| Formula | System | Method | Remark | Result |
|---|---|---|---|---|
| CO adsorbed on (112)-oriented, Si-terminated tetragonal WSi2 after prior adsorption of 12.9 O atoms/nm² | cell cross-section 1.24 nm^2 | rev-vdW-DF2 | the surface itself rearranges; may include a further rebuilding of the surface | shortest bond from adsorbate C to surface W 1.99 Å; shortest bond from adsorbate C to surface Si 2.28 Å; C-O bond length within the adsorbate 1.18 Å |
| CO on the W-ended clean WC(0001) slab | intact molecule, surface coverage 1.14 nm^-2 | vdW-DF2 | - | shortest bond from adsorbate C to surface W 2.01 Å |